Simulation summary

Task: estimate the DD-r2SCAN result for a tungsten-on-hafnium substitution in o-HfO2 (No. 29) (N↑ − N↓ equivalent to 1 μB at q = +1 and 2 μB at q = 0) (remark: such barriers missed their lab check, and real ones can be far lower).
Answer: classical capture barrier from the configuration-coordinate curves (electron capture at charge +1) 1.28 eV, Marcus capture barrier (electron capture at charge +1) 1.22 eV and Marcus capture barrier (hole capture at charge 0) 1.85 eV